Simulation summary

crystal & symmetry & method & result \\
\hline
CuNpSe2 & P21/c & DFT (r2SCAN) & electron effective mass along [101] 0.30 m₀; m$_e$* along b 0.36 m₀; conduction-band effective mass at 5° from [10$\bar{1}$] 1.2 m₀ \\
Tc$_2$P$_3$ & C2/m & DFT (r2SCAN) & ΔH$_f$ -0.6 eV per atom \\
Ga$_3$InZn$_3$ & P6$_3$/mmc & DFT (r2SCAN) & ⟨q$_{Bader}$⟩(Zn) -0.05 e; ⟨q$_{Bader}$⟩(In) 0.25 e; ⟨q$_{Bader}$⟩(Ga) -0.03 e \\
YHgTc2O8 & P-3m1 & r2SCAN+rVV10 & yttrium 4d occupation number per atom 1.2; barycentre of the filled part of the Y 4d band referenced to the Fermi energy -5.94 eV; mercury 5d occupation number per atom 10; barycentre of the filled part of the Hg 5d band referenced to the Fermi energy -5.64 eV; technetium 4d occupation number per atom 4.3; barycentre of the filled part of the Tc 4d band referenced to the Fermi energy -7.37 eV \\